Q: What does DFT-PBE give for Al3As2Sb (space group No. 156)?
A: The lattice constant a is 4.171 Å, the lattice constant c is 10.23 Å, the density is 3.797 g/cm³, the mean distance to the nearest neighbour is 2.515 Å and the shortest distance between two atoms is 2.483 Å.

Task: estimate the DFT-PBE result for PZT 50/50 (space group No. 25).
Answer: lattice constant a 4.020 Å and lattice constant b 7.967 Å

Q: What does r2SCAN+D3(BJ) give for ordered SnS1.5Se0.5 (space group No. 8)?
A: The lattice constant a is 13.66 Å, the lattice constant b is 3.704 Å, the lattice constant c is 6.403 Å, the density is 4.782 g/cm³, the mean distance to the nearest neighbour is 2.591 Å and the β of the conventional cell is 117.9 °.

Q: What does DFT-PBEsol give for an ultrathin sheet of niobium disulfide?
A: The lattice constant a is 3.299 Å, the mean distance to the nearest neighbour is 2.460 Å, the height between the outermost atoms is 3.114 Å and the mean distance from S to its 3 nearest neighbours is 2.460 Å.

Task: estimate the DFT-PBE result for Cu substituting for Mg (site 2 of 2) in MgZn3O4 (space group Cm) (1 in 4).
Answer: lattice constant a 21.84 Å, lattice constant b 3.280 Å, lattice constant c 5.673 Å, mean distance from the doped site to its 4 nearest neighbours 2.010 Å and change in volume per atom -0.036 %

Task: estimate the DFT (LDA) result for K5AuPAs (space group P63mc).
Answer: lattice constant a 5.517 Å and lattice constant c 18.58 Å

Q: What does DFT-r2SCAN give for a C dopant on a B site (C_{B}) (site 1 of 2) in YSc3B8 (space group No. 191) (sublattice concentration 1/16)?
A: The lattice constant a is 6.321 Å, the lattice constant c is 3.633 Å, the mean distance from the doped site to its 3 nearest neighbours is 1.744 Å and the change in volume per atom is -1.499 %.

Q: What does DFT (LDA) give for an In dopant on an Ag site (In_{Ag}) (next to 12 Ag) in LiAg7 (space group No. 225) (3.57% In substitution)?
A: The lattice constant a is 7.982 Å, the mean distance from the doped site to its 12 nearest neighbours is 2.844 Å and the change in volume per atom is 0.836 %.

Q: What does DFT-PBE give for a Hg dopant on a Ga site (Hg_{Ga}) (site 2 of 4) in InGa4AlSb6 (space group No. 156) (sublattice concentration 1/12)?
A: The lattice constant a is 4.454 Å, the lattice constant c is 21.82 Å, the mean distance from the doped site to its 4 nearest neighbours is 2.807 Å and the change in volume per atom is 0.777 %.

In experiments on Sn (β, white, I41/amd), the density is 7.298 g/cm³ (298 K).
Q: What does DFT-r2SCAN give for BC8 tin?
A: The lattice constant a is 8.016 Å, the density is 6.124 g/cm³, the mean distance to the nearest neighbour is 2.840 Å and the mean distance from Sn to its 4 nearest neighbours is 2.870 Å.

Q: What does DFT-r2SCAN give for P substituting for S (site 3 of 8) in CdZn7S8 (space group P3m1) (4.17% P)?
A: The lattice constant a is 3.838 Å, the lattice constant c is 25.40 Å, the mean distance from the doped site to its 4 nearest neighbours is 2.313 Å and the change in volume per atom is 0.039 %.

Q: What does DFT-PBEsol give for a film, in (001) orientation, of potassium chloride (thickness t ≈ 12 Å)?
A: The lattice constant a is 4.396 Å, the mean distance to the nearest neighbour is 3.100 Å and the height between the outermost atoms is 9.378 Å.